Calculated properties

crystal, space group, functional, remark, result
"HfO2: monoclinic HfO2 with 1 Ag, 1 C, 1 O and 1 H added, in charge state +2, structure 6d0364", -, our DFT code (PBEsol), -, energy relative to the initial configuration 0.44 eV
HF with O=C(O)C(F)F at 270 °C and 15000 Pa, -, "PySCF (B3LYP, small basis)", "the pressure is the additive's, beside 1,000 Pa of HF", "ratio of additive-assisted to total nitride etch rate 0.65; saddle point energy for additive-assisted oxide etching 0.08 eV; log10 etch rate (nitride, nm/min) -1.52; log₁₀(selectivity for nitride) 2.12"
GaO3Rb3, "C2/m, #12", r²SCAN, -, cell volume per atom 20.0 Å³/atom
tetragonal lithium indium oxide, -, r²SCAN, -, STH binding energy 0.26 eV; depth of the hole polaron level 1.36 eV